With DFT-r2SCAN, we obtain for AuSbO₂ [#166] (remark: doubtful) a formation energy of -0.63 eV per atom.